Calculated properties

DFT (PBEsol) run on Ce-doped t-Hf0.5Zr0.5O2 (P42/nmc, 6.25% Ce on cation sites), lattice-matched to the polar phase's (111) plane under +1% biaxial strain, own minimum-energy orientation, cation disorder from a single Hf15Zr15Ce2O64 SQS (remark: not checked against measurements) finished: smallest of the three pseudocubic lattice parameters = 5.093 Å, second-longest pseudocubic lattice parameter = 5.098 Å, longest pseudocubic lattice parameter = 5.215 Å
r²SCAN+rVV10 run on tetragonal (P42/nmc) HfO2 co-doped with La on 12.5% and Ti on 6.25% of the cation sites, with compensating vacancies on 3.12% of the O sites, stress-free, Hf26La4Ti2O62 SQS supercell, one configuration (remark: not checked against measurements; the tetragonal cell is distorted, and is tetragonal only on average) finished: smallest of the three pseudocubic lattice parameters = 5.120 Å, second-longest pseudocubic lattice parameter = 5.147 Å, longest pseudocubic lattice parameter = 5.176 Å